Computed values

scandium copper aluminum oxide ScCu₂AlO₄ (space group C2/m) by MACE-MPA-0 (machine-learned potential) -> formation energy -2.30 eV/atom